Simulation summary

With HSE, we obtain for H_{i} in 2H-molybdenum disulfide (2H polytype, at the measured lattice, charge -1, Cs symmetry, local vibrational mode: the 3rd highest of 3, a bend or wag of H across its bond to S) a harmonic wavenumber of 708 cm-1.
With r2SCAN+rVV10, we obtain for the reaction Hf(NMe2)4 → Hf(NMe2)3* + NMe2* (Hf(NMe2)4 = tetrakis(dimethylamido)hafnium) at a full inhibitor layer of isopropanol (bound by iPrOH → C3H7O* + ½ H2; 4.0 per nm²), less one molecule per cell, on bare W(110) (1.48 nm² cell) (remark: the inhibitors move aside, over an unknown barrier) a Bader charge of the reacting W atom at the transition state of 0.43 e, a Bader charge of the reacting Hf atom at the transition state of 2.44 e and a Bader charge of the reacting N atom at the transition state of -1.18 e.
With transition-state theory on optB88-vdW//r2SCAN+rVV10, we obtain for FC6H4NH2 adsorbed on pristine Ru(0001) (1.01 nm² supercell) (remark: not checked against measurements) a Arrhenius activation energy of molecular desorption (250 °C) of 2.61 eV, a log10 of the rate constant of molecular desorption in s⁻¹ (150 °C) of -12.1, a log10 of the rate constant of molecular desorption in s⁻¹ (250 °C) of -6.1, a log10 of the rate constant of molecular desorption in s⁻¹ (350 °C) of -2.1 and a log10 of the rate constant of molecular desorption in s⁻¹ (450 °C) of 0.8.
With transition-state theory on rev-vdW-DF2//r2SCAN+rVV10, we obtain for the reaction O-[C4H12NSi]* + HfCp2Cl2 → O-Hf(C5H5)2Cl* + [C4H12NSi]Cl (HfCp2Cl2 = dichlorobis(cyclopentadienyl)hafnium) at a full inhibitor layer of bis(dimethylamino)dimethylsilane (bound by SiMe2(NMe2)2 + H* → SiC4H12N* + C2H7N; 2.1 per nm²), less one molecule per cell, on amorphous SiO2 with 4.1 OH per nm² (1.45 nm² cell, gas at 10 Pa) (remark: not checked against measurements; a spectator ligand has slipped on or left its metal; one patch of a glass that a learned potential made; the reference layer relaxed to a lower form; the slab has a lower form; with estimated vibrations) a log10 of the rate constant of the reaction from the adsorbed state in s⁻¹ (250 °C) of -16.3.
Calculations on Ce-doped polar orthorhombic HfO2 (Pca2₁) with Ce on 37.5% of cation sites (cell and ions relaxed to zero stress, single Hf20Ce12O64 SQS cell, single-domain state, 1 along the long axis, 3 along P measured from the fluorite phase) with r²SCAN (remark: not checked against measurements; the polar phase is strongly distorted) yield a piezoelectric constant d31 of 1.3 pm/V, a piezoelectric constant d32 of 0.0 pm/V, a piezoelectric constant d15 of -1.5 pm/V and a piezoelectric constant d24 of 9.0 pm/V.
With DFT-LDA, we obtain for polar orthorhombic (Pca21) Hf0.5Zr0.5O2 with Te on 6.25% of the cation sites (stress-free, one quasi-random Hf15Zr15Te2O64 cell, uniform polarization reversal with the polar and spacer layers swapping roles) (remark: not checked against measurements) an energy of the reversed state relative to the start, with the dopants left in place of 0.0 meV per formula unit and a spontaneous polarization (half the charge switched along c) of 52.5 μC/cm².
Calculations on a Ga atom (bonded to 4 O; 3.80 Å from the defect) (the higher in coupling of 2 such) at an O vacancy holding one H (charge -1; as H on metal; the missing O was bonded to 4 Zn; nearest metals Zn at 1.6 Å, Zn at 1.8 Å, Zn at 1.9 Å, Zn at 2.1 Å and Zn at 2.9 Å) in amorphous Ga-Zn oxide (Ga:Zn = 1:2) with HSE06 on r2SCAN geometries (remark: such values missed their lab check; a learned potential made the glass; it may ionize in a larger cell; metals trap two of the electrons, and in HSE06 such forms are almost never as stable as charge +1) yield a quadrupole coupling C_Q of ⁷¹Ga of 14.0 MHz.
Calculations on the aqueous cleavage of the Si-Si bond of SiH2(OH)-SiH2BH3⁻ (a cluster model of boron-doped silicon) by OH⁻ (3 further explicit waters, etchant at 1 mol/L, associative path) with LC-ωPBE-D3(BJ)/SMD//B3LYP-D4 (remark: this method missed its lab check; continuum solvation is poor at so high a charge) yield a Gibbs energy of the reactant complex relative to the separated reactants (25 °C) of 8.5 kJ/mol, a Gibbs energy of the first transition state relative to the separated reactants (Si-O forms and H transfer, 25 °C) of 55.7 kJ/mol, a Gibbs energy of the first intermediate relative to the separated reactants (adduct, 25 °C) of 41.3 kJ/mol, a Gibbs energy of the second transition state relative to the separated reactants (Si-Si breaks, 25 °C) of 107.3 kJ/mol, a Gibbs energy of the second intermediate relative to the separated reactants (with the bond broken and a new group on the center, 25 °C) of 81.0 kJ/mol and a Gibbs energy of the third transition state relative to the separated reactants (H transfer, 25 °C) of 80.3 kJ/mol.
Calculations on antipolar orthorhombic (Pbca) ZrO2 doped with 3.12 cat.% Ba, charge-compensated by oxygen vacancies on 1.56% of the O sites (in-plane cell vectors of the polar phase's (001) plane scaled by 0% biaxial strain, own orientation of lowest energy, one special quasi-random Zr31BaO63 cell) with r2SCAN+rVV10 (remark: not checked against measurements) yield a shortest edge of the pseudocubic cell of 5.062 Å, a middle edge of the pseudocubic cell of 5.103 Å and a longest edge of the pseudocubic cell of 5.291 Å.
Calculations on an F atom (bonded to Ti; accepting an H bond from N; one of 2 alike) of intact adsorbed TiF4 on β-Si3N4(0001) surface with 6.0 NH2 and 6.0 NH groups per nm² (surface concentration Γ = 0.67 nm⁻²) with HSE06 ΔSCF on r2SCAN+rVV10 geometries (remark: its lab check passed, but had no case like this) yield a core-level F 1s binding energy (from the vacuum level of the adsorbate-free surface, calibrated to one measured line) of 689.26 eV.
Calculations on MgCp2 adsorbed on bare Si(100), with buckled dimers (p(2×2)) (coverage 0.85 × 10¹⁴ cm⁻², molecular state) with HSE06-D3//r2SCAN+rVV10 (remark: the same calculation in r2SCAN+rVV10 missed its lab check; partly dissociated, with a bond stretched by over 18%) yield an adsorption energy (negative if bound) of -2.35 eV.
Calculations on a threefold-coordinated As with a dangling bond (bonded to one Al, one Ga and one In) near the interface of Al2O3 on As-terminated (001) In0.5Ga0.5As (1.0 Å into the In0.5Ga0.5As from interface 2, the lower As-terminated (001) face of In0.5Ga0.5As against Al2O3, total charge +1, reaction: As-H + H in a bond of the channel → bare As + H2) with r2SCAN + transition-state theory with a kT/h prefactor (remark: one path at one site in one model; the bonds that change differ from those named; more than one step, with one saddle converged; not checked against measurements) yield a log10 of the zero-point-corrected forward rate per second (at 125 °C) of -11.6, a log10 of the zero-point-corrected forward rate per second (at 400 °C) of -1.3, a log10 of the zero-point-corrected reverse rate per second (at 125 °C) of 4.0 and a log10 of the zero-point-corrected reverse rate per second (at 400 °C) of 7.9.
With PBEsol on HSE06 geometries, we obtain for the O_{i}–O_{i} pair in monoclinic zirconia (P21/c) (charge +1, spin 1/2, about C1 symmetry, nucleus: Zr with 8 O at 2.10 to 2.28 Å, 2.22 Å from the atom with the most spin) (remark: the isotropic part is numerically unsure by about 3 MHz; the isotropic part lacks core polarization) an isotropic ⁹¹Zr hyperfine coupling a of 6.28 MHz.
With ωB97M(2)//PBE0-D3(BJ), we obtain for the gas-phase reaction [InEt]2 → 2 InEt a dissociation enthalpy at 298 K of 38.3 kJ/mol.
Calculations on CH3CH2C(ads) on RuAl(100) with Al termination with r2SCAN+rVV10//rev-vdW-DF2 (remark: the same calculation in rev-vdW-DF2 missed its lab check) yield a formation energy (against CH4(g) and H2(g)) of 3.68 eV.
With r2SCAN with HSE06 band edges, we obtain for Er_{Si} in 3C-silicon carbide (F-43m) (remark: this method missed its lab check on levels) a zero phonon line (electron capture at charge 0) of 1.14 eV, a relaxation energy (electron capture at charge 0) of 0.48 eV, a mean phonon energy (electron capture at charge 0) of 73 meV, a lower bound on the Huang Rhys factor (electron capture at charge 0) of 6.5, a classical barrier to nonradiative capture (electron capture at charge 0) of 0.23 eV and an emission width at 300 K (electron capture at charge 0) of 0.47 eV.